First-principles data

compound & symmetry & system & method & result \\
\hline
CuIn₃P₂S₂ & P-4m2, #115 & - & Boltzmann equation in r2SCAN & coherence fraction κ_C/(κ_P + κ_C) at 300 K from r2SCAN BTE calculations 1.21 %; lattice thermal conductivity anisotropy ratio κ_max/κ_min at 300 K (BTE, r2SCAN) 1.28; worst-direction phonon thermal conductivity k_ph at 300 K (Boltzmann transport, r2SCAN) 6.40 W/(m K); average relative linewidth ⟨Γ/ω⟩ at 300 K from the r2SCAN phonon Boltzmann equation 1.68 %; Tr(κ_L)/3 at 300 K from DFT (r2SCAN) and the Boltzmann transport equation 7.60 W/(m K) \\
NaGaSi₂O₆ clinopyroxene & - & - & r²SCAN & a-axis lattice thermal conductivity at 300 K (r2SCAN, phonon BTE) 5.60 W/(m K); κ_L along b at 300 K (r2SCAN, phonon BTE) 5.92 W/(m K); c-axis lattice thermal conductivity at 300 K from the Boltzmann transport equation with r2SCAN 9.02 W/(m K); thermal-conductivity-weighted median phonon mean free path at 300 K from r2SCAN BTE calculations 29.3 nm; directionally averaged lattice thermal conductivity κ_l at 300 K for a monoisotopic composition (Peierls–Boltzmann equation, r2SCAN) 6.96 W/(m K); four-phonon contribution to the total scattering rate of heat-carrying phonons at 300 K (BTE, r2SCAN) 9.0 % \\
In₄Se₃S & Cm, #8 & - & r2SCAN+rVV10 & shear elastic modulus 16 GPa; Young's modulus 40 GPa \\
Mg2ZnTe3 & Imm2 & - & r2SCAN+rVV10 & density ρ 4.35 g/cm³; formation energy with respect to competing phases 15 meV atom⁻¹; atomization energy per atom 2.99 eV atom⁻¹ \\
La₂Ni₂O₅ & C2/c, #15 & - & Boltzmann equation in r2SCAN+U & coherence fraction κ_C/κ_L at 300 K (r2SCAN+U, BTE) 17.51 %; average frequency-normalised phonon broadening at 300 K from r2SCAN+U Boltzmann transport calculations 3.84 % \\
BaTbCuO2(BO3) & P4bm & - & r2SCAN+U & B_0 122 GPa \\
La₃Al₅O₁₂ garnet & - & temperature: 300, grain: 20, mass of: La, mass: 45.0 & Boltzmann equation in r2SCAN, with La's mass set to 45 & average lattice thermal conductivity at 300 K (BTE, r2SCAN) with the atomic mass of one element changed 8.96 W/(m K); phonon thermal conductivity κ_ph in the highest-κ direction at 300 K, from the Boltzmann equation with r2SCAN and a modified mass for one element 8.96 W/(m K); smallest principal component of the lattice thermal conductivity tensor at 300 K from the Boltzmann transport equation with r²SCAN and a modified mass for one element 8.96 W/(m K); lattice thermal conductivity anisotropy κ_max/κ_min at 300 K with one element's mass changed (BTE, r2SCAN) 1.00; mean phonon thermal conductivity of the isotopically pure crystal at 300 K from the Boltzmann transport equation in r2SCAN, with the mass of one element altered 9.50 W/(m K); mean relative phonon linewidth at 300 K (BTE, r2SCAN, one element's mass changed) 1.23 % \\
LaCoSb₂ & P4/nmm, #129 & - & GGA-PBEsol & B_0 78 GPa \\